| Crystal | System | Theory | Remark | Result |
|---|---|---|---|---|
| a parallel bilayer of SnSe2 on ZrSe2 in AbC BcA stacking | sites lettered from the bottom, anions in capitals, strained to a common lattice | optB86b-vdW | not checked against measurements | VBM relative to the vacuum level above -5.862 eV; CB edge position vs. top vacuum level -5.500 eV |
| 4-layer stack of H-MoTe2 in AbA BcB CaC BcB stacking | bottom-up stacking notation, uppercase anions | HSE06 on r²SCAN+rVV10 geometries | not checked against measurements | valence-band maximum (VBM) at Γ vs. vacuum above the slab -5.134 eV; proportion of the valence-band-edge state localised in layer 1 from the bottom 4 %; proportion of the valence-band-edge state localised in layer 2 from the bottom 32 %; proportion of the valence-band-edge state localised in layer 3 from the bottom 50 %; proportion of the valence-band-edge state localised in layer 4 from the bottom 13 %; CBM at 0.60 of Γ→K vs. vacuum (top surface) -3.775 eV |
| MoS$_{2}$(bottom)/WS$_{2}$(middle)/MoS$_{2}$(top) trilayer in AbA BaB AbA registry | stacking order: bottom → top, anions: uppercase, in-plane lattices: strained to match | HSE06 on r²SCAN+rVV10 geometries | not checked against measurements | valence-band maximum (VBM) at Γ vs. vacuum above the slab -5.709 eV; proportion of the valence-band-edge state localised in layer 1 from the bottom 17 %; proportion of the valence-band-edge state localised in layer 2 from the bottom 66 %; proportion of the valence-band-edge state localised in layer 3 from the bottom 17 %; vacuum-aligned CBM at K (top-side vacuum reference) -4.221 eV; proportion of the conduction-band-edge state localised in layer 1 from the bottom 50 % |
| 5-layer stack of MoS2 in AbA BcB AbA BcB CaC stacking | bottom-up stacking notation, uppercase anions | optB86b-vdW | not checked against measurements | VBM relative to the vacuum level above -5.573 eV; CB edge position vs. top vacuum level -4.597 eV |
| van der Waals heterostructure of monolayer InSe on polar monolayer Ga$_{2}$Te$_{3}$ (α-In$_{2}$Se$_{3}$ structure) | 1×1-on-1×1 interface, polar layer strained to the common lattice, its dipole oriented away from the InSe adjoining its hexacoordinate side | HSE06 on r²SCAN+rVV10 geometries | not checked against measurements | valence band maximum at 0.26 of the way from Γ to M relative to the upper vacuum level -5.351 eV; proportion of the valence-band-edge state localised in layer 1 from the bottom 100 %; proportion of the valence-band-edge state localised in layer 2 from the bottom 0.00 %; energy of the conduction band bottom at M with the top-side vacuum level set to zero -4.760 eV; proportion of the conduction-band-edge state localised in layer 1 from the bottom 96 %; proportion of the conduction-band-edge state localised in layer 2 from the bottom 4 % |
| 5-layer stack of InSe in AbbA BccB CaaC AbbA BccB stacking | bottom-up stacking notation, uppercase anions | rev-vdW-DF2 | not checked against measurements | VBM relative to the vacuum level above -5.596 eV; CB edge position vs. top vacuum level -5.076 eV |
| a 5-layer stack of WS2 in AbA BcB AbA BaB AbA stacking | sites lettered from the bottom, anions in capitals | DFT (LDA) | not checked against measurements | VBM relative to the vacuum level above -5.256 eV; CB edge position vs. top vacuum level -4.330 eV |
| monolayer NbOBr$_{2}$ in the NbOI$_{2}$ structure | ε$_{biaxial}$ = -2%, optimised from a polar initial guess | DFT-PBEsol | not checked against measurements; it has no polar well | VBM relative to the vacuum level above -5.665 eV; CB edge position vs. top vacuum level -4.932 eV |
| antiparallel bilayer PtS$_{2}$ with AbC AcB stacking | biaxial strain of +4%, stacking sequence read from the bottom up, capital letters denote anions | rev-vdW-DF2 with spin-orbit coupling | not checked against measurements | energy of the top of the valence band measured from the vacuum level on the upper side, at 0.25 of the distance from Γ to K -5.947 eV; proportion of the valence-band-edge state localised in layer 1 from the bottom 55 %; proportion of the valence-band-edge state localised in layer 2 from the bottom 45 %; CBM with respect to the top-surface vacuum level (at 0.52 of the distance from Γ to M) -5.106 eV; proportion of the conduction-band-edge state localised in layer 1 from the bottom 38 %; proportion of the conduction-band-edge state localised in layer 2 from the bottom 62 % |
| 5-layer stack of BN in Ab Bc Ab Ba Ab stacking | bottom-up stacking notation, uppercase anions | rev-vdW-DF2 with spin-orbit coupling | not checked against measurements | energy of the top of the valence band measured from the vacuum level on the upper side, at 0.93 of the distance from Γ to K -6.036 eV; proportion of the valence-band-edge state localised in layer 1 from the bottom 0.00 %; proportion of the valence-band-edge state localised in layer 2 from the bottom 1 %; proportion of the valence-band-edge state localised in layer 3 from the bottom 20 %; proportion of the valence-band-edge state localised in layer 4 from the bottom 44 %; proportion of the valence-band-edge state localised in layer 5 from the bottom 35 % |
| antiparallel bilayer PtSe$_{2}$ with AbC AcB stacking | under a normal load of 2 GPa, stacking sequence read from the bottom, uppercase = anion | rev-vdW-DF2 | not checked against measurements | VBM relative to the vacuum level above -5.102 eV; CB edge position vs. top vacuum level -4.723 eV |
| bilayer of α-In2Se3-type Ga2Se3 (fourfold side down) in AbBcA BaAcB stacking | bottom-up stacking notation, uppercase anions | rev-vdW-DF2 | not checked against measurements; rough, as the gap is nearly or fully closed | VBM relative to the vacuum level above -6.179 eV; CB edge position vs. top vacuum level -6.129 eV |
| AbA–BcB–CaC–BcB stacking configuration of 4-layer WSe$_{2}$ | bottom-up stacking notation, uppercase anions | optB86b-vdW | not checked against measurements | VBM relative to the vacuum level above -5.046 eV; CB edge position vs. top vacuum level -3.926 eV |
| antiparallel ZrSe$_{2}$/GaSe heterobilayer with AbbA BaC stacking (ZrSe$_{2}$ on top) | stacking order: bottom → top, anions: uppercase, in-plane lattices: strained to match | rev-vdW-DF2 | not checked against measurements | VBM relative to the vacuum level above -5.769 eV; CB edge position vs. top vacuum level -5.345 eV |
| bilayer of MoSSe (S-Mo-Se from the bottom) on MoSSe (Se-Mo-S from the bottom) in AbA BaB stacking | bottom-up stacking notation, uppercase anions | optB86b-vdW | not checked against measurements | VBM relative to the vacuum level above -4.860 eV; CB edge position vs. top vacuum level -3.878 eV |
| 3-layer stack of GaS in AbbA BaaB AbbA stacking | bottom-up stacking notation, uppercase anions | rev-vdW-DF2 with spin-orbit coupling | not checked against measurements | energy of the top of the valence band measured from the vacuum level on the upper side, at 0.13 of the distance from Γ to K -6.007 eV; proportion of the valence-band-edge state localised in layer 1 from the bottom 24 %; proportion of the valence-band-edge state localised in layer 2 from the bottom 51 %; proportion of the valence-band-edge state localised in layer 3 from the bottom 24 %; E$_{CBM}$ at Γ w.r.t. the vacuum above the top surface -4.143 eV; proportion of the conduction-band-edge state localised in layer 1 from the bottom 30 % |
| an antiparallel bilayer of MoSi2N4 in AbBcBbA CbBaBbC stacking | sites lettered from the bottom, anions in capitals | rev-vdW-DF2 | not checked against measurements | VBM relative to the vacuum level above -5.544 eV; CB edge position vs. top vacuum level -3.831 eV |
| an antiparallel bilayer of PtS2 on H-MoTe2 in AbA CbA stacking | sites lettered from the bottom, anions in capitals, strained to a common lattice | HSE06 on r²SCAN+rVV10 geometries | not checked against measurements | valence-band maximum (VBM) at K vs. vacuum above the slab -5.426 eV; proportion of the valence-band-edge state localised in layer 1 from the bottom 99 %; proportion of the valence-band-edge state localised in layer 2 from the bottom 1 %; CBM with respect to the top-surface vacuum level (at 0.50 of the distance from Γ to M) -4.373 eV; proportion of the conduction-band-edge state localised in layer 1 from the bottom 9 %; proportion of the conduction-band-edge state localised in layer 2 from the bottom 91 % |
| van der Waals heterostructure of monolayer MoSe$_{2}$ on polar monolayer In$_{2}$S$_{3}$ (α-In$_{2}$Se$_{3}$ structure) | √3×√3 polar layer rotated 30° and strained to the 2×2 MoSe$_{2}$ lattice, with its polarization and tetrahedrally coordinated side toward the overlayer | rev-vdW-DF2 | not checked against measurements | VBM relative to the vacuum level above -5.538 eV; CB edge position vs. top vacuum level -4.318 eV |
| an antiparallel bilayer of ZrSe2 in AbC AcB stacking | at +2% biaxial strain, sites lettered from the bottom, anions in capitals | rev-vdW-DF2 | not checked against measurements | VBM relative to the vacuum level above -5.843 eV; CB edge position vs. top vacuum level -5.283 eV |
| van der Waals heterostructure of monolayer BN on polar monolayer Al$_{2}$Se$_{3}$ (α-In$_{2}$Se$_{3}$ structure) | √7×√7 on √3×√3 cells, rotated by 11°, the polar layer strained to fit, the polar layer's dipole towards BN, which lies on its fourfold side | rev-vdW-DF2 with spin-orbit coupling | not checked against measurements | valence band maximum relative to the vacuum above (at Γ in the supercell's folded zone) -4.910 eV; proportion of the valence-band-edge state localised in layer 1 from the bottom 100 %; proportion of the valence-band-edge state localised in layer 2 from the bottom 0.00 %; conduction band minimum at the supercell Γ point relative to the vacuum level above -3.322 eV; proportion of the conduction-band-edge state localised in layer 1 from the bottom 99 %; proportion of the conduction-band-edge state localised in layer 2 from the bottom 1 % |
| a 6-layer stack of MoSe2 in AbA BcB CaC AbA BcB CaC stacking | sites lettered from the bottom, anions in capitals | rev-vdW-DF2 | not checked against measurements | VBM relative to the vacuum level above -5.304 eV; CB edge position vs. top vacuum level -4.496 eV |
| an SnS-type monolayer of GeSe | at -2% biaxial strain, relaxed from a polar start | HSE06 on r²SCAN+rVV10 geometries | not checked against measurements | valence band maximum relative to the vacuum above (at 0.80 of the way from Γ to X) -4.785 eV; CBM at 0.80 of Γ→Y vs. vacuum (top surface) -3.294 eV |
| van der Waals heterostructure of monolayer WS$_{2}$ on polar monolayer Ga$_{2}$S$_{3}$ (α-In$_{2}$Se$_{3}$ structure) | √3×√3 polar layer rotated 30° and strained to the 2×2 WS$_{2}$ lattice, with its polarization and tetrahedrally coordinated side toward the overlayer | r²SCAN+rVV10 | not checked against measurements | valence band maximum relative to the vacuum above (at 0.50 of the way from Γ to K in the supercell's folded zone) -5.798 eV; proportion of the valence-band-edge state localised in layer 1 from the bottom 100 %; proportion of the valence-band-edge state localised in layer 2 from the bottom 0.00 %; conduction band minimum relative to the vacuum above (at K in the supercell's folded zone) -3.988 eV; proportion of the conduction-band-edge state localised in layer 1 from the bottom 0.00 %; proportion of the conduction-band-edge state localised in layer 2 from the bottom 100 % |
| an antiparallel bilayer of HfSe2 in AbC AcB stacking | under a vertical pressure of 4 GPa, sites lettered from the bottom, anions in capitals | r²SCAN+rVV10 | not checked against measurements | valence-band maximum (VBM) at Γ vs. vacuum above the slab -5.834 eV; proportion of the valence-band-edge state localised in layer 1 from the bottom 68 %; proportion of the valence-band-edge state localised in layer 2 from the bottom 32 %; energy of the conduction band bottom at M with the top-side vacuum level set to zero -4.955 eV; proportion of the conduction-band-edge state localised in layer 1 from the bottom 19 %; proportion of the conduction-band-edge state localised in layer 2 from the bottom 81 % |
| bilayer of H-WSTe (S-W-Te from the bottom) on MoSe2 in AbA BcB stacking | stacking order: bottom → top, anions: uppercase, in-plane lattices: strained to match | HSE06 on r²SCAN+rVV10 geometries | not checked against measurements | valence-band maximum (VBM) at Γ vs. vacuum above the slab -4.002 eV; proportion of the valence-band-edge state localised in layer 1 from the bottom 50 %; proportion of the valence-band-edge state localised in layer 2 from the bottom 50 %; CBM at 0.56 of Γ→K vs. vacuum (top surface) -2.859 eV; proportion of the conduction-band-edge state localised in layer 1 from the bottom 5 %; proportion of the conduction-band-edge state localised in layer 2 from the bottom 95 % |
| heterostructure of monolayer WS$_{2}$ on polar monolayer CuGaP$_{2}$Se$_{6}$ | commensurate 2×2 on 1×1 cell with the polar layer strained, its dipole moment away from WS$_{2}$, contact on the side without Cu | optB86b-vdW | not checked against measurements | VBM relative to the vacuum level above -5.839 eV; CB edge position vs. top vacuum level -4.940 eV |
| stack of α-In2Se3-type In2S3 (fourfold side up), α-In2Se3-type In2S3 (fourfold side down) and α-In2Se3-type In2S3 (fourfold side down) (bottom to top) in AcBbA BcCaB CaAbC stacking | bottom-up stacking notation, uppercase anions | rev-vdW-DF2 with spin-orbit coupling | not checked against measurements; rough, as the gap is nearly or fully closed | valence band maximum at 0.29 of the way from Γ to M relative to the upper vacuum level -7.187 eV; proportion of the valence-band-edge state localised in layer 1 from the bottom 0.00 %; proportion of the valence-band-edge state localised in layer 2 from the bottom 0.00 %; proportion of the valence-band-edge state localised in layer 3 from the bottom 100 %; CBM with respect to the top-surface vacuum level (at 0.08 of the distance from Γ to M) -7.218 eV; proportion of the conduction-band-edge state localised in layer 1 from the bottom 5 % |
| a bilayer of MoSSe (Se-Mo-S from the bottom) on WSe2 in AbA BcB stacking | sites lettered from the bottom, anions in capitals, strained to a common lattice | rev-vdW-DF2 with spin-orbit coupling | not checked against measurements | valence-band maximum (VBM) at K vs. vacuum above the slab -5.884 eV; proportion of the valence-band-edge state localised in layer 1 from the bottom 100 %; proportion of the valence-band-edge state localised in layer 2 from the bottom 0.00 %; CBM at 0.55 of Γ→K vs. vacuum (top surface) -4.814 eV; proportion of the conduction-band-edge state localised in layer 1 from the bottom 60 %; proportion of the conduction-band-edge state localised in layer 2 from the bottom 40 % |
| antiparallel two-layer stack with the lower GaSe layer on AbbA sites and the upper SnSe$_{2}$ layer on CbA sites | stacking order: bottom → top, anions: uppercase, in-plane lattices: strained to match | rev-vdW-DF2 | not checked against measurements | VBM relative to the vacuum level above -5.885 eV; CB edge position vs. top vacuum level -5.415 eV |
| PtSe$_{2}$ (top)/HfS$_{2}$ (bottom) bilayer with antiparallel alignment and AbC BaC stacking | stacking order: bottom → top, anions: uppercase, in-plane lattices: strained to match | DFT (LDA) | not checked against measurements | VBM relative to the vacuum level above -5.791 eV; CB edge position vs. top vacuum level -5.516 eV |
| bilayer of α-In2Se3 (fourfold side down) in AbBcA CbBaC stacking | bottom-up stacking notation, uppercase anions | HSE06 on r²SCAN+rVV10 geometries | not checked against measurements; a layer's own planes slip at some shifts, so it may keep its form only by symmetry | valence band maximum at 0.30 of the way from Γ to M relative to the upper vacuum level -6.958 eV; proportion of the valence-band-edge state localised in layer 1 from the bottom 0.00 %; proportion of the valence-band-edge state localised in layer 2 from the bottom 100 %; E$_{CBM}$ at Γ w.r.t. the vacuum above the top surface -6.757 eV; proportion of the conduction-band-edge state localised in layer 1 from the bottom 94 %; proportion of the conduction-band-edge state localised in layer 2 from the bottom 6 % |